DFT results

| Formula | Case | Method | Remark | Result |
|---|---|---|---|---|
| pair of parallel-oriented WSi₂N₄ septuple layers stacked AbBcBbA BcCaCcB from bottom to top | out-of-plane pressure of 8 GPa, stacking labeled bottom to top, anions in uppercase | HSE06 on r2SCAN+rVV10 geometries | not checked against measurements | valence band maximum relative to the vacuum above (at Γ) -5.009 eV; share of the valence band maximum on layer 1 from the bottom 97 %; share of the valence band maximum on layer 2 from the bottom 3 %; conduction band minimum relative to the vacuum above (at K) -2.755 eV; share of the conduction band minimum on layer 1 from the bottom 0.00 %; share of the conduction band minimum on layer 2 from the bottom 100 % |
| a parallel bilayer of CdCl2 on SnSe2 in AbC AbC stacking | sites lettered from the bottom, anions in capitals, strained to a common lattice | rev-vdW-DF2 with spin-orbit coupling | not checked against measurements | valence band maximum relative to the vacuum above (at Γ) -6.016 eV; share of the valence band maximum on layer 1 from the bottom 100 %; share of the valence band maximum on layer 2 from the bottom 0.00 %; conduction band minimum relative to the vacuum above (at M) -5.352 eV; share of the conduction band minimum on layer 1 from the bottom 98 %; share of the conduction band minimum on layer 2 from the bottom 2 % |